r2SCAN+rVV10 run on Fe₂PtNi (space group I4/mmm), (100)-oriented surface, 7.3 Å slab (remark: doubtful: it includes the strain energy of another functional's geometry) finished: γ_surf = 2.8 J/m^2
DFT-r2SCAN run on Zr₄NiCu (space group I422), (100)-oriented surface, 13.1 Å slab finished: γ_surf = 1.9 J/m^2
DFT-r2SCAN run on RuNi₄Al₅ (space group P4/m), (110)-oriented surface, 13.6 Å slab (remark: doubtful: it includes the strain energy of another functional's geometry) finished: γ_surf = 2.2 J/m^2
DFT-HSE06 run on Y₄ZnGa₃ (space group Imm2), (100)-oriented surface, 4.0 Å slab (remark: doubtful: it includes the strain energy of another functional's geometry) finished: γ_surf = 1.2 J/m^2
DFT-PBEsol run on CeRu₂P₂ (space group I4/mmm), (100)-oriented surface, 8.0 Å slab finished: γ_surf = 1.8 J/m^2
DFT-PBEsol run on CsPO₂H₂ (space group Pnma), (010)-oriented surface, 9.9 Å slab finished: γ_surf = 0.1 J/m^2
DFT-PBEsol run on BaCaZnIn (space group F4̄3m), (110)-oriented surface, 5.5 Å slab finished: γ_surf = 0.5 J/m^2
SevenNet-l3i5 (machine-learned potential) run on Pb₂SeTe (space group Pmn2₁), (100)-oriented surface, 4.5 Å slab finished: γ_surf = 0.1 J/m^2